First-principles data

formula  space group  system  method  remark  result
GaZnIrTi(110)  No. 216  6.5 Å thick film  r2SCAN meta-GGA  -  work function 4.41 eV
Au2CaBa(110)  No. 225  10.7 Å thick film  HSEsol  doubtful  density of states within about 0.2 eV of the Fermi level 0.446 states/eV per atom